First-principles data

[r2SCAN+rVV10] otherwise H-terminated Si(110), reaction Si2H6(g) → Si2H5* + H* (dissociative adsorption) at two top atoms that face each other across a trough (bare Si and bare Si), surface supercell of 1.25 nm² (remark: not checked against measurements): E_ads before reaction (negative = bound) = -0.26 eV, energy of the product relative to the separated reactants = -2.46 eV